DFT results

When a (100)-oriented AlBP2 surface (Pmn21) (t_film = 15.5 Å) is calculated with DFT (LDA), the ionization energy is 5.29 eV.

When a (001) film of Pb3S2Br2 (about 8 Å thick (on the ordered crystal's own axes), with I for the outermost Br) is calculated with DFT-HSE06, the ionization energy is 5.80 eV.

When a (010)-oriented ordered Sc0.4In0.2Al0.4N surface (Imm2) (t_film = 6.6 Å) is calculated with DFT-HSE06, the ionization energy is 4.64 eV.

We ran DFT-HSE06 on a (010)-oriented ordered Ga0.8Al0.2As0.2Sb0.8 surface (Cm) (t_film = 4.3 Å) and found that its ionization energy is 5.35 eV.

We ran DFT-r2SCAN on a (11-20)-oriented SrHOCl surface (P63mc) (t_film = 4.1 Å) and found that its ionization energy is 6.42 eV.

When a (100)-oriented Na5GaGe2 surface (P21/m) (t_film = 11.1 Å) is calculated with DFT-HSE06, the ionization energy is 2.58 eV.

When a sheet of Zr3VS8 (R-3m) (1 layer) is calculated with HSE06+D3(BJ), the ionization energy is 6.84 eV.

When a sheet of ordered Hf0.75Ti0.25SSe (Cm) (2 monolayers) is calculated with HSE06+D3, the ionization energy is 6.20 eV.

We ran DFT-PBEsol on a (11-20)-oriented CdInAsS surface (R3m) (t_film = 6.3 Å) and found that its ionization energy is 5.36 eV.

We ran DFT-PBEsol on a (110)-oriented MgSiO3 post-perovskite surface (t_film = 7.7 Å) and found that its ionization energy is 6.04 eV.

We ran PBEsol+D3(BJ) on a (010)-oriented KH2N surface (P21212) (t_film = 10.5 Å) and found that its ionization energy is 3.05 eV.

We ran HSE12 on a sheet of ordered GeSe0.125S0.375Te0.5 (remark: doubtful) and found that its ionization energy is 4.43 eV.

When a sheet of Sb2Te3 (P-3m1) (3 monolayers) is calculated with r²SCAN+D4, the ionization energy is 4.78 eV.

When the (110) surface of FrZnI3 (Cmc21) (14.5 Å film) is calculated with HSEsol, the ionization energy is 6.27 eV.

We ran TASK on a (010) film of FrNa2Bi (thickness t ≈ 8 Å (ordered-cell indices), Li substitution at the outermost Na sites) and found that its ionization energy is 3.01 eV.

When a (010)-oriented SrMgH4 surface (Cmc21) (t_film = 19.9 Å) is calculated with r²SCAN+rVV10, the ionization energy is 5.09 eV.